RbAu (Pm-3m, No. 221) was studied in HSE06, where its calculated E$_{gap}$ equals 0.3 eV.
Within r2SCAN, Cd(HCO$_{2}$)$_{2}$ (Pnnm, No. 58) is found to have an electronic part of the relative permittivity (ε$_{el}$) of 2.66, a lowest optical phonon frequency at Γ of -113 1/cm and a top of the phonon spectrum at Γ with the LO–TO correction applied of 3047 1/cm.
Within r2SCAN, LaMgSnH (P4/nmm) is found to have a cell volume per atom of 21 Å³/atom.
Within r2SCAN+rVV10, orthorhombic calcium lead nitride (Ca₃PbN) (Pnma) is found to have a theoretical density of 4.67 g/cc, an energy above the lowest-energy combination of other phases of 22 meV/atom, a cohesive energy E$_{c}$ of 3.84 eV per atom and a DOS at the Fermi level of 0.11 per eV per atom.